First-principles data

With a learned potential, we obtain for Si0.64Al0.36O1.82 glass a mass density ρm of 2.369 g/cm³, an atomic density of 70.811 atoms/nm³ and a mean cation co-ordination number of 4.064. With r²SCAN+rVV10, we obtain for amorphous Zn77In13Si10 oxide (remark: a learned potential made the glass) a material density of 5.32 g/cm³.